Simulation summary

GeS, sheet, -3% biaxial strain in its plane / DFT (PBE) / wavenumber of the lowest-lying optical phonon at the Brillouin zone centre (negative if imaginary) 79.47 cm⁻¹